[HSE06] near-interface indium vacancy in the Al2O3/As-terminated In0.5Ga0.5As(001) stack, 5.4 Å into In0.5Ga0.5As from interface 2, lower As-terminated (001) In0.5Ga0.5As against Al2O3, site bonded to 4 As (remark: one site in one model; a metastable level; this method missed its lab check): E(0/-1) − E_V, with E_V of In0.5Ga0.5As = 0.08 eV, trap level (0/-1) below E_C of In0.5Ga0.5As = 0.44 eV, 0/-1 CTL referenced to the VBM of amorphous Al2O3 = 3.67 eV, E_C − E_t (0/-1, a-Al2O3) = 1.77 eV
[r2SCAN] hexagonal Ge (space group P6_3/mmc), hexagonal-diamond structure, in tension along [0001], other stresses relaxed: transverse strain along [2-1-10] at 15% tensile strain = -1.0 %, transverse strain along [2-1-10] at 17.5% tensile strain = -1.1 %, transverse strain along [2-1-10] at 20% tensile strain = -1.2 %, transverse strain along [2-1-10] at 22.5% tensile strain = -1.2 %